{"formula": "a-Al2O3 on a-In3GaZn2O8", "case": "Al atom (bonded to 4 O at 1.71 to 1.84 Å; 2.7 Å from the defect's centre; 0.2 Å into the amorphous In3GaZn2O8 from the interface) at an O vacancy (charge +2; 1.2 Å into the amorphous Al2O3 from the interface) in a stack", "xc": "hybrid DFT (HSE06)", "remark": "one small model of the interface; includes a wider rearrangement of the stack", "intrinsic-atomic-orbital (IAO) charge of Al (ground state) [e]": 1.34}
{"formula": "a-Al2O3 on a-InGaZn4O7", "case": "Al atom (bonded to 4 O at 1.70 to 1.80 Å; 2.7 Å from the defect's centre; 1.4 Å into the amorphous InGaZn4O7 from the interface) at an O vacancy with added N (charge +2; spin moment 1 μB; 0.6 Å into the amorphous InGaZn4O7 from the interface) in a stack", "xc": "hybrid DFT (HSE06)", "remark": "one small model of the interface; includes a wider rearrangement of the stack", "intrinsic-atomic-orbital (IAO) charge of Al (ground state) [e]": 1.25}